Formula	Symmetry	Method	Remark	Result
Fm-3m NiSi2(110) on P-1 In4Sn3O12(100)	-	r2SCAN+rVV10 with HSE06 band edges	this method failed a lab check: a barrier's change between two metals on one substrate	Schottky barrier Φ_n -0.564 eV; Schottky barrier Φ_p 3.34 eV
Ta2SiC	P6_3/mmc	DFT (r2SCAN)	-	magnetic moment per atom 0.00 μB/atom
LiI(100) on a TeO2(101) substrate	-	r2SCAN+rVV10 with HSE06 band edges	-	barrier height for holes going from the film to the substrate 1.78 eV; barrier height for electrons going from the substrate to the film 2.62 eV
ZrO2-ended cubic perovskite-type BaZrO3(001) with a V(110) overlayer	-	r2SCAN+rVV10	this method failed a lab check: a work of adhesion's change between two substrates	W_sep 1.91 J/m^2; W_adh (upper limit 2 × metal surface energy) 1.91 J/m^2; equilibrium wetting angle θ_eq 110 degrees
Ta2N(10-10)/ZnO(10-10) junction	-	r2SCAN+rVV10	this method failed a lab check: work of separation	W_sep 2.76 J/m^2
(113) Ir15Ta3Er2 surface	P4/mmm	DFT (r2SCAN)	-	surface energy 2.81 J/m^2
W(110) on Ti2N(101) (anti-rutile structure)	-	r2SCAN+rVV10	-	W_sep 3.78 J/m^2; W_adh (upper limit 2 × metal surface energy) 3.78 J/m^2; equilibrium wetting angle θ_eq 91.9 degrees; interfacial spacing d 2.08 Å
GaN/amorphous Al0.5Y0.5O1.29N0.14 interface	-	r2SCAN with hybrid band edges	a learned potential made the glass	valence-band offset ΔE_v (barrier for holes from the semiconductor into the insulator) 0.594 eV
NaCl(100)/SrMoO4(001) junction	-	r2SCAN+rVV10	-	W_sep 0.595 J/m^2; shortest interfacial contact distance 2.30 Å; interface dipole barrier -0.415 eV
Al(100)/Ti2C(100) junction, fit 2	-	r2SCAN+rVV10	-	W_sep 2.79 J/m^2; shortest interfacial contact distance 2.04 Å; Φ(film) − Φ(substrate) 0.368 eV
Im-3m Mo(110) on P-31m CaSb2O6(11-20)	-	r2SCAN+rVV10	-	shortest interfacial contact distance 2.02 Å; interface dipole barrier -0.166 eV
Si1−xGex (x = 0.1875)/Ge heterojunction (substrate: Si(110))	-	HSE06 + SOC	-	barrier height for electrons going from the first layer to the second layer 0.105 eV; barrier height for holes going from the first layer to the second layer -0.887 eV; calculated E_g(first layer) 0.955 eV; calculated E_g(second layer) 0.173 eV